Calculated properties

Task: estimate the rev-vdW-DF2 result for the band of the bend of OH bonded to Si (mixed with the Si-O stretch of OH bonded to Si; motion of the slab's own bonds; the higher in wavenumber of 2 such; 2 modes per cell) at the reacting site before the step O-SiMe3* + Sn(NMe2)4 → O-Sn(NMe2)3* + SiMe3(NMe2) (earlier: SiMe3(NMe2) binds at O-H and loses NMe2 as HNMe2) on OH-terminated α-cristobalite SiO2(101) with 4.9 single Si-OH groups per nm² (slab model with a cell area of 1.6 nm²) (remark: such values missed their lab check in r2SCAN+rVV10).
Answer: harmonic vibrational frequency (intensity-weighted average) 960 1/cm

Task: estimate the r2SCAN+rVV10 result for the band of the Si-H stretch of SiH bonded to three Si (one mode per cell) at the reacting site after the step BH3(g) → BH2* + H* (at two neighbouring top atoms (bare Si and bare Si)) on (111)-oriented silicon with hydrogen surface termination outside the reaction site (slab model with a cell area of 1.2 nm²) (remark: the product may have lower forms).
Answer: wave number (harmonic) 2149 1/cm, Morse-corrected vibrational frequency 2069 1/cm and harmonic wavenumber with deuterium substituted for hydrogen 1546 1/cm